First-principles data

We ran DFT-r2SCAN on CaIn2O4 (calcium indium oxide) (Pnma, orthorhombic) (T = 300 K) and found that its wavenumber below which modes carry 50% of the heat in a polycrystal with 100 nm grains is 90 cm-1 and its wavenumber below which modes carry 90% of the heat in a polycrystal with 100 nm grains is 244 cm-1.

We ran r2SCAN+rVV10 on Sn2O3 (R-3) (at 300 K) and found that its wavenumber below which modes carry 50% of the heat in a polycrystal with 100 nm grains is 61 cm-1 and its wavenumber below which modes carry 90% of the heat in a polycrystal with 100 nm grains is 151 cm-1.

When CoAlO3 (R-3, rhombohedral) (T = 300 K) is calculated with r2SCAN+U, the wavenumber below which modes carry 50% of the heat in a polycrystal with 100 nm grains is 191 cm-1 and the wavenumber below which modes carry 90% of the heat in a polycrystal with 100 nm grains is 372 cm-1.

When IrS2 (Pnma) (at 600 K) is calculated with DFT-r2SCAN, the wavenumber below which modes carry 50% of the heat in a polycrystal with 100 nm grains is 95 cm-1 and the wavenumber below which modes carry 90% of the heat in a polycrystal with 100 nm grains is 157 cm-1.

We ran DFT-r2SCAN on Ca2MnN3 (C2/c, monoclinic) (T = 300 K) and found that its wavenumber below which modes carry 50% of the heat in a polycrystal with 100 nm grains is 97 cm-1 and its wavenumber below which modes carry 90% of the heat in a polycrystal with 100 nm grains is 346 cm-1.

When Ba6ZnRu2O12 (C2/m, monoclinic) (T = 600 K) is calculated with DFT-r2SCAN, the wavenumber below which modes carry 50% of the heat in a polycrystal with 100 nm grains is 54 cm-1 and the wavenumber below which modes carry 90% of the heat in a polycrystal with 100 nm grains is 226 cm-1.

We ran DFT-r2SCAN on Mg2Cr3TiS8 (R-3m, rhombohedral) (T = 600 K) and found that its wavenumber below which modes carry 50% of the heat in a polycrystal with 100 nm grains is 74 cm-1 and its wavenumber below which modes carry 90% of the heat in a polycrystal with 100 nm grains is 192 cm-1.

When LuV2O6 (P-1, triclinic) (T = 600 K) is calculated with r2SCAN+U, the wavenumber below which modes carry 50% of the heat in a polycrystal with 100 nm grains is 66 cm-1 and the wavenumber below which modes carry 90% of the heat in a polycrystal with 100 nm grains is 484 cm-1.